DFT results

PBEsol on HSE06 geometries predicts that a C-on-Al substitution complexed with a Mg-on-Al substitution in corundum (Al2O3) (charge -1, spin 1/2, about C1 symmetry, nucleus: Al with 6 O at 1.82 to 2.12 Å, 3.18 Å from the atom with the most spin) has a quadrupole coupling eQVzz/h of ²⁷Al of 5.21 MHz and a net spin on the atom (in its Voronoi cell) of 0.012 electrons.